DFT results

## silver indium telluride (AgInTe₂) [P4̄m2, tetragonal]
r2SCAN+rVV10 shifted to the HSE06 gap results
ordinary refractive index at 589 nm: 3.04
n (E ∥ c, λ = 589 nm): 3.60
measured: AgInTe2 (chalcopyrite, I-42d): refractive index 3.4